Simulation summary

Formula, Symmetry, System, Theory, Magnetic moment per atom [Bohr magnetons per atom]
Cu₂CoSnS₄ (CCoTS), #42, "-3% [010] uniaxial strain, lateral dimensions fixed", GGA-PBEsol, 0.00
wolframite-type NiMoO4, P2/c, "+1.6% uniaxial strain along [010], other dimensions held", GGA-PBEsol, 0.33